According to HSE06 configuration-coordinate curves, with band edges from PBE+U shifted to HSE06, Ba incorporated in a 10-nanometer Al₉Ga₁₂In₁₅N₃₆ film has an E_b (electron capture) of 0.134 eV.

According to r²SCAN, MoSe₂ (dopant: Nb, doping density: 10^20.55/cm³, growth: 1100 °C at anion share 0.7) (remark: an upper limit) has a log₁₀(compensating charge density/cm⁻³) of 12.